Simulation summary

Ti2PdN (space group #194), (11-20) face, 5.9 Å film
functional: DFT (PBEsol)
density of states within about 0.2 eV of the Fermi level: 1.036 states/eV per atom

Ba9Ga4 (space group I4/m), (101) surface, 10.4 Å film
functional: r2SCAN meta-GGA
theoretical band gap: 0.00 eV

In4NPAs2 (space group #111), substitutional Ge impurity at the As site (GeAs), 1 in 8
functional: DFT-LDA
substitution energy: 1.11 eV

VCu2 (space group #139), (110) face, 8.8 Å film
functional: r2SCAN+D3(BJ)-ATM
work function: 4.36 eV

Ba4PtO6 (space group R-3c), neutral Ba interstitial, 44-atom cell, from the pure elements
functional: r2SCAN meta-GGA
formation energy: 2.74 eV

2H-ScCuO2 (space group #194), substitutional Ir impurity at the Cu site (IrCu), 1 in 8
functional: r2SCAN meta-GGA
remark: doubtful: differences from other cells or methods may come from unequal k-meshes, smearings or other settings
largest spin moment on one atom: 1.153 μB

CoNi4Cu3 (space group #10), neutral N interstitial defect (N_{i}), 32-atom cell
functional: HSE06 hybrid DFT
remark: doubtful: the cells may be in different spin or electronic states, so their differences needn't come from the stated change
spin polarisation near the Fermi level: 2.11 %
net spin moment of the cell: 18.85 μB

Na2PtTe2 (space group #36), (100) face, 7.8 Å film
functional: BEEF-vdW
electron affinity: 3.60 eV

ordered Cd0.75Hg0.25Se (space group #26)
functional: PET-OMAD-S (machine-learned potential)
formation energy: -0.47 eV/atom

MgPb6S7 (space group C2/m)
functional: DFT-LDA
theoretical band gap: 0.63 eV

FrLiMgTe2 (space group I-4m2), (100) surface, 6.9 Å film
functional: DFT (PBEsol)
surface energy: 0.47 J/m2

VSn (space group #139), (001) face, 22.3 Å film
functional: DFT-LDA
density of states within about 0.2 eV of the Fermi level: 0.701 states/eV per atom

AgCuSn (space group #216)
functional: PET-MAD-S 1.6 (machine-learned potential)
longitudinal speed of sound in a polycrystal: 3.536 km/s
transverse speed of sound in a polycrystal: 1.534 km/s
elastic Debye temperature: 192.6 K

NiCu2Al (space group #119), (100) face, 9.1 Å film
functional: DFT-LDA
work function: 4.59 eV

Mo4NiCuAl10 (space group #47), neutral Mo on the Al site (MoAl) (next to 8 Al and 4 Mo), 32-atom cell, from the pure elements
functional: PET-OMat-S (machine-learned potential)
formation energy: 1.44 eV

WMo2SnS8 (space group #187), neutral S vacancy (VS) (site 3 of 4), 48-atom cell, from the pure elements
functional: rVV10
formation energy: 3.39 eV

Ba2PtNi (space group #160)
functional: DFT-LDA
remark: doubtful: the smearing may have much effect on the result
largest spin moment on one atom: 0.000 μB

Ca5MnP4 (space group Cm), (010) surface, 8.1 Å film
functional: HSE12s
remark: not the ground state
electron affinity: 2.81 eV

RhNi3 (space group #139), (100) face, 7.1 Å film
functional: HSE06 hybrid DFT
remark: doubtful: the cells may be in different spin or electronic states, so their differences needn't come from the stated change
density of states within about 0.2 eV of the Fermi level: 0.232 states/eV per atom
spin polarisation near the Fermi level: -1.56 %
largest spin moment on one atom: 1.161 μB

Ta2V3Mo (space group #166)
functional: r2SCAN+rVV10
remark: doubtful: the average over energy may be far from the value at the Fermi level itself, and can even change the other way
density of states within about 0.4 eV of the Fermi level: 0.666 states/eV per atom

beta-CsBiS2 (space group P21/c)
functional: HSE06 hybrid DFT
lattice constant a: 8.128 Å
lattice constant b: 9.557 Å
lattice constant c: 7.443 Å
density: 4.788 g/cm³
mean distance to the nearest neighbour: 2.790 Å
β of the conventional cell: 103.0 °

Heusler TiCu2Al, substitutional Hg impurity at the Al site (HgAl), 1 in 8
functional: r2SCAN+rVV10
density of states within about 0.4 eV of the Fermi level: 0.394 states/eV per atom

SrInP (space group Pnma)
functional: SCAN+rVV10
remark: doubtful: it includes the strain energy of another functional's geometry
formation energy: -0.90 eV/atom

Tl2ZrBr6 (space group #12), (110) face, 11.9 Å film
functional: optB88-vdW
remark: doubtful: the cells may differ in a second way, such as a distortion that only some of them made, so their differences needn't come from the stated change
surface energy: 0.17 J/m2

Rb2ThCl2I4 (space group #12)
functional: HSE06 hybrid DFT
lattice constant a: 13.61 Å
lattice constant b: 8.632 Å
lattice constant c: 6.788 Å

Co2NiAl3 (space group #156), (11-20) face, 8.1 Å film
functional: HISS
remark: doubtful
work function: 4.24 eV

TiPdNiSn (space group F-43m), (110) surface, 4.4 Å film
functional: DFT-LDA
work function: 4.64 eV

Tl2PbHfS4 (space group #15), neutral S self-interstitial (S_{i}), 32-atom cell
functional: AM05
theoretical widest gap near the Fermi level: 1.069 eV
theoretical gap between filled and empty levels: 1.069 eV

TiNb (space group #139), neutral Ti on the Nb site (TiNb) (site 2 of 2), 32-atom cell
functional: HSE06 hybrid DFT
density of states within about 0.4 eV of the Fermi level: 1.195 states/eV per atom

ordered In0.5Ga0.375Al0.125Sb (space group #8), substitutional Sn impurity at the Ga site (SnGa) (site 2 of 3), 1 in 6
functional: HSE06 hybrid DFT
theoretical gap between filled and empty levels: 0.000 eV

HfZr2S4Se2 (space group #164), neutral S on the Se site (SSe), 36-atom cell, from the pure elements
functional: r2SCAN+D3(BJ)
formation energy: -0.46 eV

Au8Al (space group #139)
functional: DFT (PBEsol)
density of states within about 0.2 eV of the Fermi level: 0.315 states/eV per atom